According to DFT (r2SCAN), LaTeSe2O (P4/nmm) has a volume of 24 Å³/atom.